initially bare Ru(0001), then modified (added H: 4.0 per nm²), recoil ejection of H from the surface, kick along the outward normal to the H atom, which has 3 H-Ru bonds to the surface and is outermost, 0.76 nm² cell at 0 K, one trajectory after a recoil of 3.101 eV
functional: r2SCAN molecular dynamics
maximum restoring force on the H atom: 2.06 eV/Å
height of the H atom above its initial position when the force peaks: 0.89 Å
polar emission angle as the H comes clear of the surface: 2 °
in-plane Ek of the H recoil as it escapes the surface: 0.00 eV
slab kinetic energy at the moment of H escape: 0.01 eV
greatest atomic displacement in the substrate at the instant the recoiling H escapes: 0.01 Å